formula, symmetry, system, functional, electronic density of states near the Fermi level (within about 0.2 eV) [states/eV per atom]
eta2-AlCu, C2/m, +2.4% uniaxial strain along [001], GGA-PBE, 0.199